Calculated properties

Task: estimate the r2SCAN+rVV10 result for a neutral S vacancy in HfTiSSe3 (P3m1) (supercell of 24 atoms).
Answer: DOS within ~0.4 eV of EF 0.324 states/eV per atom

Task: estimate the PW91 result for a neutral W vacancy in TiWAlC (P-3m1) (supercell of 32 atoms).
Answer: DOS within ~0.4 eV of EF 0.330 states/eV per atom